Compound, Symmetry, System, Method, Remark, N↑ − N↓ in the atom's Voronoi cell [electrons], N_d↑ − N_d↓ in the atom's PAW sphere [electrons]
monoclinic HfO2, P21/c, "Hg on Hf's site, charge -3, spin 1/2, about C1 symmetry, nucleus: Hf with 7 O at 2.06 to 2.21 Å, 3.89 Å from the atom with the most spin", hybrid DFT (HSE06), this charge is never the stable one, 0.011, 0.010